DFT results

At the PET-OMat-S (machine-learned potential) level, PtNiSi2 in Pmc21 (-2.25% biaxial strain in the (001) plane, other dimensions held) shows a total energy per atom referenced to zero strain of 17.13 meV per atom and a mean in-plane stress σ∥ (positive = tensile) of -9.474 GPa.
At the WC level, ZnHgTe2 in P-4m2 (+0.5% biaxial strain in the (001) plane) shows a total energy per atom referenced to zero strain of 0.159 meV per atom and a mean in-plane stress σ∥ (positive = tensile) of 0.250 GPa.
At the PET-OMat-S (machine-learned potential) level, C15 NbCr₂ (-2% biaxial strain in the (111) plane) shows a total energy per atom referenced to zero strain of 9.700 meV per atom and a mean in-plane stress σ∥ (positive = tensile) of -5.652 GPa.
At the PET-OMat-S (machine-learned potential) level, La2S3 in Pnma (+0.5% biaxial strain in the (001) plane) shows a total energy per atom referenced to zero strain of 0.451 meV per atom and a mean in-plane stress σ∥ (positive = tensile) of 0.573 GPa.
At the PET-MAD-S 1.6 (machine-learned potential) level, HfTi₃O₈ in C2/m, No. 12 (+3% uniaxial strain along [010]) shows a total energy per atom referenced to zero strain of 10.66 meV per atom and a uniaxial stress σ (positive in tension) of 10.30 GPa.
According to SevenNet-0+D3(BJ) (machine-learned potential), W2SSeTe2 in P3m1 (+1.5% biaxial strain in the (0001) plane) has a total energy per atom referenced to zero strain of 4.670 meV per atom and a mean in-plane stress σ∥ (positive = tensile) of 2.314 GPa.
According to optB88-vdW, HfZrCl₈ in P2, No. 3 (+0.5% biaxial strain in the (001) plane) has a total energy per atom referenced to zero strain of 0.181 meV per atom and a mean in-plane stress σ∥ (positive = tensile) of 0.212 GPa.
At the CHGNet 0.3.0 (machine-learned potential) level, In₄As₃P in P-43m, No. 215 (+1.5% uniaxial strain along [001]) shows a total energy per atom referenced to zero strain of 0.009 meV per atom and a uniaxial stress σ (positive in tension) of 0.079 GPa.
At the PET-OMat-S (machine-learned potential) level, MnFe₂Co in Cmmm, No. 65 (+1.5% biaxial strain in the (100) plane) shows a total energy per atom referenced to zero strain of 3.498 meV per atom and a mean in-plane stress σ∥ (positive = tensile) of 3.331 GPa.
At the PET-OMat-S (machine-learned potential) level, Hf5Ge3 in P63/mcm (-1% biaxial strain in the (10-10) plane) shows a total energy per atom referenced to zero strain of 2.816 meV per atom and a mean in-plane stress σ∥ (positive = tensile) of -2.336 GPa.
According to PET-OMat-S (machine-learned potential), GdRu₄Ga₈ in I4/mmm, No. 139 (-1.5% biaxial strain in the (001) plane) has a total energy per atom referenced to zero strain of 5.399 meV per atom and a mean in-plane stress σ∥ (positive = tensile) of -3.669 GPa.
According to SevenNet-l3i5 (machine-learned potential), NiIn4 in Ccce (+2% biaxial strain in the (001) plane, other dimensions held) has a total energy per atom referenced to zero strain of 5.297 meV per atom and a mean in-plane stress σ∥ (positive = tensile) of 1.733 GPa.
According to r²SCAN, CdZn2O3 in P63mc (+0.8% uniaxial strain along [0001]) has a total energy per atom referenced to zero strain of 0.369 meV per atom and a uniaxial stress σ (positive in tension) of 1.122 GPa.
According to r²SCAN, KCu₂TaSe₄ in Ama2, No. 40 (-2% biaxial strain in the (010) plane) has a total energy per atom referenced to zero strain of 4.004 meV per atom and a mean in-plane stress σ∥ (positive = tensile) of -1.212 GPa.
At the r²SCAN level, MgCdSSe in P3m1, No. 156 (-1.6% biaxial strain in the (10-10) plane) shows a total energy per atom referenced to zero strain of 3.086 meV per atom and a mean in-plane stress σ∥ (positive = tensile) of -1.213 GPa.
At the EAM (force field) level, TiTaMo₂ in Imm2, No. 44 (+3% biaxial strain in the (100) plane, other dimensions held) shows a total energy per atom referenced to zero strain of 36.27 meV per atom and a mean in-plane stress σ∥ (positive = tensile) of 10.94 GPa.
At the PBEsol level, RuNiGeSi in P2₁, No. 4 (+0.5% uniaxial strain along [010]) shows a total energy per atom referenced to zero strain of 0.184 meV per atom and a uniaxial stress σ (positive in tension) of 0.974 GPa.
According to MACE-MPA-0 (machine-learned potential), InGaNAs in P3m1, No. 156 (-1.2% uniaxial strain along [11-20]) has a total energy per atom referenced to zero strain of 0.596 meV per atom and a uniaxial stress σ (positive in tension) of -0.794 GPa.
According to PBE, TiSnO₄ in Pnc2, No. 30 (-2.4% uniaxial strain along [010], other dimensions held) has a total energy per atom referenced to zero strain of 5.965 meV per atom and a uniaxial stress σ (positive in tension) of -6.506 GPa.
According to PET-OMAD-S (machine-learned potential), MgCrO₄ in Cmcm, No. 63 (+1% uniaxial strain along [001]) has a total energy per atom referenced to zero strain of 0.312 meV per atom and a uniaxial stress σ (positive in tension) of 0.804 GPa.
At the LDA level, Li₅AgCl₆ in C2/m, No. 12 (+2% biaxial strain in the (010) plane) shows a total energy per atom referenced to zero strain of 2.857 meV per atom and a mean in-plane stress σ∥ (positive = tensile) of 1.519 GPa.
According to MACE-MPA-0 (machine-learned potential), Ba₃SrTa₂O₉ in P-3m1, No. 164 (-4.5% biaxial strain in the (0001) plane) has a total energy per atom referenced to zero strain of 42.81 meV per atom and a mean in-plane stress σ∥ (positive = tensile) of -10.27 GPa.
According to r²SCAN, MnAl in Pm-3m (+4.5% shear strain between [110] and [001]) (remark: doubtful) has a total energy per atom referenced to zero strain of 10.82 meV per atom and a τ of 5.263 GPa.
According to PBE, Co₂GeSi in P2₁, No. 4 (+3.6% shear strain between [010] and [100]) has a total energy per atom referenced to zero strain of 4.826 meV per atom and a τ of 3.662 GPa.
At the PBEsol level, FeGe2 in Fmmm (+2% biaxial strain in the (001) plane, other dimensions held) (remark: doubtful) shows a total energy per atom referenced to zero strain of 11.47 meV per atom.
At the rigid-ion Morse (force field) level, Al₂O₃ in R3m, No. 160 (-1.2% uniaxial strain along [0001]) shows a total energy per atom referenced to zero strain of 1.267 meV per atom and a uniaxial stress σ (positive in tension) of -3.809 GPa.
At the LDA level, Pt₈GeSi₃ in P2/m, No. 10 (+0.5% biaxial strain in the (001) plane) (remark: doubtful: it includes the strain energy of another functional's geometry) shows a total energy per atom referenced to zero strain of 2.188 meV per atom.
According to LDA, Ni₄SiGe₃ in Pmn2₁, No. 31 (+3% uniaxial strain along [001]) (remark: doubtful) has a total energy per atom referenced to zero strain of 4.812 meV per atom.
At the PET-OMat-S (machine-learned potential) level, Ru3HgC in Pm-3m (-1% uniaxial strain along [110]) shows a total energy per atom referenced to zero strain of 1.221 meV per atom and a uniaxial stress σ (positive in tension) of -2.825 GPa.
According to GFN1-xTB (tight binding), zinc-blende GaN (+3% uniaxial strain along [111]) has a total energy per atom referenced to zero strain of 5.902 meV per atom and a uniaxial stress σ (positive in tension) of 4.825 GPa.
At the SevenNet-l3i5 (machine-learned potential) level, Ta₂NbN₃ in P-6, No. 174 (-2.25% biaxial strain in the (10-10) plane, other dimensions held) shows a total energy per atom referenced to zero strain of 23.30 meV per atom and a mean in-plane stress σ∥ (positive = tensile) of -14.66 GPa.
According to MACE-MPA-0 (machine-learned potential), NiCu₅Al₂ in R-3m, No. 166 (-1% biaxial strain in the (11-20) plane) has a total energy per atom referenced to zero strain of 2.241 meV per atom and a mean in-plane stress σ∥ (positive = tensile) of -2.998 GPa.